Calculated properties

At the LDA on r²SCAN+rVV10 geometries level, a substrate-free ZrO2 film 6 cation layers thick, cut parallel to the (001) plane of the monoclinic P21/c crystal (2×1 cell, bare, 2 La on Zr sites and 1 O vacancy per 54 Å² cell, dopants in the middle layers) (remark: not checked against measurements; the doped film is only metastable) shows a ΔE_sol(La) (hex. La2O3 in, monoclinic ZrO2 out) of 0.301 eV per La and a size of the change in the vacuum-level discontinuity caused by doping of 0.33 eV.